DFT results

t-Hf0.5Zr0.5O2 (001) slab in vacuum (P42/nmc, 6 cation layers), indices based on a 3.6 × 3.6 × 5.2 Å unit cell, layered Hf/Zr ordering, 4 adsorbed H2O per face, 26 Å² surface cell by LDA on r2SCAN+rVV10 geometries (remark: not checked against measurements) => ΔE_bulk of the parent phase relative to the m-phase (P21/c) 84.5 meV per cation
Hf0.5Zr0.5O2:(La,F) in the polar Pca2₁ phase, 3.12% cation-site La and 1.56% anion-site F, 0 GPa, Zr16Hf15LaO63F quasirandom supercell, single configuration by HSE06 hybrid DFT (remark: not checked against measurements) => B_VRH 207 GPa, shear modulus G (VRH) 108 GPa
gas-phase reaction ScI2 → ScI + I by a collision-limit estimate on r2SCAN-D4//PBE0-D3(BJ) (remark: not checked against measurements; a ground state's spin is unsure) => log₁₀ of the upper-bound high-pressure-limit rate coefficient in s⁻¹ at 200 °C -24.8, log₁₀ of the upper-bound high-pressure-limit rate coefficient in s⁻¹ at 300 °C -17.8, log₁₀ of the upper-bound high-pressure-limit rate coefficient in s⁻¹ at 400 °C -13.0
periclase (MgO), boron-on-magnesium substitution (B(Mg)), 1×10²⁰ cm⁻³ neutral defects, each with 1 unpaired electron and boron relaxed off-center by HSE06 (partly with r2SCAN force constants) + T-matrix and Boltzmann transport (remark: the same calculation in r2SCAN missed its lab check; leaves out scattering by the defect's spin or reorientation) => average defect scattering rate of 2 THz phonons from the force-constant difference alone 0.65 ns⁻¹, average defect scattering rate of 3 THz phonons from the force-constant difference alone 3.5 ns⁻¹, average defect scattering rate of 4 THz phonons from the force-constant difference alone 14 ns⁻¹, average defect scattering rate of 6 THz phonons from the force-constant difference alone 180 ns⁻¹, average defect scattering rate of 8 THz phonons from the force-constant difference alone 150 ns⁻¹, average defect scattering rate of 12 THz phonons from the force-constant difference alone 190 ns⁻¹
Cu in Fm-3m, nitrogen interstitial (N(i)) by RPBE (remark: not checked against measurements) => formation energy relative to the most stable N site 0.00 eV
amorphous InGaZnO4, O atom (bonded to 1 In and 2 Ga; to 2 In and 2 Ga without the defect; 2.00 Å from the defect) at an O vacancy holding one H (charge +1; as H on metal; the missing O was bonded to 1 In, 1 Ga and 1 Zn; nearest metals In at 1.9 Å, Ga at 2.3 Å, Zn at 2.4 Å, In at 2.8 Å and In at 3.4 Å) by LAK on r2SCAN geometries (remark: such values missed their lab check; a learned potential made the glass) => ¹⁷O quadrupole coupling C_Q (eQV_zz/h) 4.71 MHz
Ru in P6_3/mmc, interstitial C-C pair, supercell with 96 lattice sites by PBEsol on rescaled r2SCAN geometries (remark: not checked against measurements; may not be converged with the cell's size; may not be converged with the k-mesh; only an order of magnitude, with no vibrational entropy) => log10 of the equilibrium association constant K = [XY]/([X][Y]) in dilute solution at 100 °C (pair and free-solute concentrations per host atom) 0.4, log10 of the equilibrium association constant K = [XY]/([X][Y]) in dilute solution at 400 °C (pair and free-solute concentrations per host atom) 0.2
monoclinic P21/c phase of HfO2 with 12.5% substitutional Ta on the cation sublattice, compensated by vacancies on 3.12% of the same sublattice, 0 GPa, Hf27Ta4O64 quasirandom supercell, single configuration by r2SCAN meta-GGA (remark: not checked against measurements) => shortest pseudocubic lattice parameter 5.098 angstrom, intermediate pseudo-cubic cell parameter 5.170 angstrom, long-axis lattice parameter of the pseudocubic cell 5.274 angstrom
Nb(110) with a terrace F coverage of 7.3 nm⁻², etch step *NbF3 + *F → NbF4(g) (the Nb is an adatom, and takes F from the terrace), surface unit cell of 1.23 nm² by rev-vdW-DF2//r2SCAN+rVV10 (remark: not checked against measurements; the open-shell product is less sure; the saddle may be that of another motion) => overall energy barrier, desorption included (largest energy rise from any state to any later state) 2.92 eV
gas-phase reaction SiI3OH → SiI2O + HI by RPBE//PBE0-D3(BJ) (remark: the same calculation in ωB97M-V missed its lab check on main-group barriers; the saddle lies below the separated products) => single-step activation enthalpy at 298 K 189.7 kJ/mol
B20 CoSi in P213, Hf on Co's site by DFT (PBEsol) (remark: not checked against measurements) => relaxation volume 15.7 Å^3, formation energy sensitivity to equibiaxial tensile strain in the (001) plane, ∂E_form/∂ε -288 meV/%, strain coefficient of the formation energy for uniaxial stress along [100], tension positive -104 meV/%
HCl/diamond(111) with 1 ML of H atop the surface C atoms, molecular adsorbate, areal density 1.14 nm⁻² by rev-vdW-DF2//r2SCAN+rVV10 (remark: not checked against measurements) => electronic adsorption energy ΔE_ads, exothermic negative -0.12 eV
amorphous oxide of In and Zn in the atomic ratio 1:3, O atom (bonded to 4 Zn; 2.58 Å from the defect) at an O vacancy holding one H (charge +1; as H on metal; the missing O was bonded to 1 In and 3 Zn; nearest metals Zn at 1.9 Å, In at 2.1 Å, Zn at 2.3 Å, Zn at 2.8 Å and Zn at 3.2 Å) by r2SCAN meta-GGA (remark: not checked against measurements; a learned potential made the glass; without the cell's charged background, about 0.2 eV higher per unit of positive charge; with the core hole its sign may differ) => O 1s BE shift (initial state only) vs. mean O BE of the defect-free film 0.48 eV, O 1s binding energy shift without final-state effects, relative to the same atom in the absence of the defect 0.30 eV
gas-phase reaction VO(OiPr)3 + H2O → VO(OH)(OiPr)2 + iPrOH by ωB97M(2)//PBE0-D3(BJ) (remark: not checked against measurements) => reaction enthalpy at 298 K 22.6 kJ/mol
aqueous [SnCl(OH)(H2O)2], seesaw, singlet by B3LYP-D4/C-PCM with no outer waters => d(Sn–Cl) 2.535 angstrom, length of the Sn–O(H) bond 2.090 angstrom, length of the shortest Sn–OH₂ bond 2.596 angstrom, length of the longest tin–water bond 2.601 angstrom
rutile (TiO2), potassium interstitial (K(i)), dopant-favourable growth limit, μ_K − μ_K(elemental) = -1.8 eV by r2SCAN with HSE06 band edges (remark: a lower state may be missing; not checked against measurements) => E_form at the VBM (q = +1) 2.13 eV, formation energy (E_F = E_g/2) 3.82 eV
phenol adsorbed on α-quartz SiO2(0001) with 9.7 geminal silanols per nm², molecular adsorbate, areal density 0.70 nm⁻² by ωB97M-V//r2SCAN+rVV10 (remark: the same calculation in r2SCAN+rVV10 missed its lab check) => electronic adsorption energy ΔE_ads, exothermic negative -0.64 eV
B-Nb2O5 in C2/c, molybdenum interstitial (Mo(i)) by DD-RSH-CAM (remark: a lower state may be missing; the guest may have taken a host atom's site; less sure for a partly filled d or f shell; this method missed its lab check) => (5+/3+) charge transition level above the VBM 3.20 eV, (5+/3+) charge transition level below the CBM 1.76 eV
the gas-phase dissociative electron attachment e⁻ + RhF2(NH2) → RhF(NH2)⁻ + F by r2SCAN-D4//ωB97X-D3(BJ) (remark: not checked against measurements; a ground state's spin is unsure) => thermochemical reaction threshold ΔE(0 K) 1.91 eV
HfF4(100) facet, reaction HfCl4* → Hf vacancy + HfCl4(g) at a top Hf atom (originally bonded to 6 F), surface unit cell of 1.52 nm² by ωB97M-V//r2SCAN+rVV10 (remark: not checked against measurements; a state may be metastable) => energy cost of releasing the etch product from the surface into the gas phase 2.49 eV
oxygen-deficient, aluminum-doped HfO2 in the polar Pca21 structure (compensating vacancies on 3.12% of O sites, dopants on 12.5% of cation sites and filling adjacent cation layers one by one along the c axis), uniform switching with interconversion of polar and spacer layers, Hf28Al4O62 supercell, no external stress by DFT (PBEsol) (remark: not checked against measurements) => ferroelectric switching barrier 48.4 meV per formula unit, reaction energy of polarization switching, E_final − E_initial, without dopant rearrangement 36.5 meV per formula unit, ferroelectric polarization P_s along c, half of the total reversal 2P_s 37.2 μC/cm2
amorphous gallium zinc oxide (5:1 Ga:Zn) with one O replaced by F, Ga–O bond distances of 1.83, 1.86 and 1.93 Å at this oxygen site before the defect is introduced by HISS (remark: a learned potential made the glass; not checked against measurements; one site in one model) => ΔE for filling V_O with ½F2 (q = 0 → +1, E_F = E_CBM, negative if favorable) -3.51 eV, ΔE for filling V_O with ½F2 (q = +2 → +1, E_F = E_CBM, negative if favorable) -6.39 eV
Mo(CH3NCH2)(N(CH3)2)3 adsorbed on Mo(110) precovered with 9.1 C per nm², 1.75 nm² surface supercell by r2SCAN+rVV10//rev-vdW-DF2 (remark: the same calculation in rev-vdW-DF2 missed its lab check on clean surfaces; the surface itself rearranges; the layer has a lower arrangement that the search missed; may include a further rebuilding of the surface) => energy of formation from Mo(s), CH4(g), NH3(g) and H2(g) 6.06 eV, ΔΔE_ads vs. clean surface (positive = weaker binding) 0.71 eV
amorphous oxide with a metal composition of In:Ga:Zn = 1:3:6, O atom (bonded to 1 Ga and 3 Zn; 3.25 Å from the defect) at interstitial H (charge -1; as H on metal; nearest metals Zn at 1.7 Å, Zn at 1.7 Å, Zn at 2.9 Å, Ga at 3.0 Å and Zn at 3.3 Å) by HSE06 on r2SCAN geometries (remark: such values missed their lab check; a learned potential made the glass; usually not the lowest form at this charge; includes a lasting rearrangement of the glass; the sign means little, as η is near 1) => ¹⁷O quadrupole coupling C_Q (eQV_zz/h) -1.42 MHz